DFT results

Within DFT-r2SCAN, Ti₅Zr (P-6m2, No. 187) (under 10 GPa pressure) is found to have a mean density of states in a window of roughly ±0.2 eV centred on EF of 0.806 states/eV per atom.